rock-salt indium mononitride in Fm$\bar{3}$m was studied in DFT-LDA, where its isotropic shear modulus μ (Hill approximation) equals 111.2 GPa, its Young's modulus (Voigt–Reuss–Hill average) equals 280.2 GPa, its C$_{11}$ equals 310.8 GPa, its C$_{12}$ equals 136.5 GPa and its C$_{44}$ equals 130.9 GPa.
Within PET-MAD-S 1.6 (machine-learned potential), ordered Ge$_{0.9}$Sn$_{0.1}$ in R3m is found to have an isotropic shear modulus μ (Hill approximation) of 32.40 GPa, a Young's modulus (Voigt–Reuss–Hill average) of 81.71 GPa, a C$_{11}$ of 102.6 GPa, a C$_{12}$ of 35.87 GPa, a C$_{13}$ of 30.27 GPa and a C$_{33}$ of 114.5 GPa.